Calculations on a two-dimensional crystal of Hf2S6Zr in C2/m, #12 (1L) with PBE+D3(BJ) yield an EA of 5.21 eV.

With PBE, we obtain for C substituting for N in willemite-II Si3N4 in I-43d (1 in 16) a net μ_spin per cell of 0.999 μB and a largest local spin magnetic moment μ_spin of 0.346 μB.

Calculations on the (10-10) surface of Al2NP in R-3m, #166 (5.5 Å thin film) with revPBE (remark: doubtful: the k-mesh, or the interpolation on it, may be too coarse) yield a density of states within about 0.2 eV of the Fermi energy of 0.258 states/eV per atom.

With PBEsol, we obtain for Cd3MgS2Se2 in Cm, #8 a mh* (harmonic average over directions) of 0.314 mₑ, a VRH shear modulus G of 16.26 GPa and a Hill Young's modulus EH of 44.44 GPa.

Experiment gives AlN (P63mc) a band gap of 6.2 eV (wurtzite, 298 K). With LDA, we obtain for wurtzite AlN in P63mc, #186 a calculated band gap of 4.58 eV.

With Stillinger-Weber (force field), we obtain for S2SeTe3Zn6 in P-4m2, #115 a volume per atom of 24.7 Å³/atom.

With r2SCAN, we obtain for ordered InP0.75As0.25 in Cm, #8 a volume per atom of 26.4 Å³/atom.

With LDA, we obtain for a neutral C interstitial in Mg3ZnN in R-3m (40-atom cell) a density of states within about 0.4 eV of the Fermi energy of 0.312 states/eV per atom.

Calculations on the (11-20) surface of LuF3 in P-3m1 (3.9 Å film) with PBEsol yield a calculated band gap of 6.55 eV.

With PBEsol, we obtain for the (1 1 0) surface of Al2CoRu in P4/mmm, #123 (8.2 Å thin film) a mean nearest-neighbour distance of 2.470 Å, a film thickness t from the outermost nuclear positions of 6.274 Å and a minimum distance between any two atoms of 2.402 Å.

Calculations on the V(Be)[0] defect in SiS2-type BeCl2 (30-atom simulation cell) with r2SCAN+D3(BJ) yield an average outward displacement of the defect's nearest neighbors of -0.072 Å and a maximum host-atom displacement Δr_max of 0.223 Å.

With r2SCAN, we obtain for CoIn2Ni in P4/mmm, #123 a net magnetic moment μ of 0.29 μB/atom.

With r2SCAN, we obtain for the Ti(Zr) defect in BBeZr in P-6m2, #187 (substituted fraction x = 1/8) a substitution energy E_sub of 0.47 eV.

With PBEsol, we obtain for AgPt in P-6m2, #187 (remark: doubtful) a density of states within about 0.4 eV of the Fermi energy of 0.491 states/eV per atom.

Calculations on a two-dimensional crystal of S2SeTeZr2 in Pm, #6 (1L) with r2SCAN+D3(BJ)-ATM yield a VBM depth below vacuum of 5.31 eV.

With LDA, we obtain for the (11-20) surface of ordered ZnS0.5Se0.5 in P3m1, #156 (5.8 Å thin film) an EA of 3.76 eV.

Calculations on Ge4NbTi in F222, #22 with SevenNet-0 (machine-learned potential) yield a volume per atom of 16.4 Å³/atom.

With r2SCAN, we obtain for a two-dimensional crystal of ordered W0.5Mo0.5Te2 in Cm, #8 (N = 2 layers) (remark: doubtful) an EA of 3.84 eV.

With PBE+D4, we obtain for Ag8Cl10LiNa in P-1, #2 a ΔH_mix relative to NaAg4Cl5 (C2/m) and LiAg4Cl5 (C2/m) of 0.808 meV/atom.

Calculations on B2CuIr2Pd in Cc, #9 with PBE yield a density of states within about 0.4 eV of the Fermi energy of 0.361 states/eV per atom.

With PBEsol, we obtain for the V(Ni)[0] defect in NiPdSi2 in Pmn21, #31 (32-atom simulation cell) an average outward displacement of the defect's nearest neighbors of -0.029 Å and a maximum host-atom displacement Δr_max of 0.128 Å.

Calculations on ordered AlP0.8As0.2 in R3m, #160 with PBE yield a CBM effective mass of 0.33 mₑ.

With PBEsol, we obtain for the V(O)[0] defect (next to 4 Ni and 2 Zn) in Ni3O4Zn in R-3m, #166 (32-atom simulation cell) a net μ_spin per cell of 0.000 μB and a largest local spin magnetic moment μ_spin of 1.284 μB.

Calculations on a sheet of BiSbSeTe2 in R3m (3 layers) with PBE (remark: doubtful) yield an EA of 4.58 eV.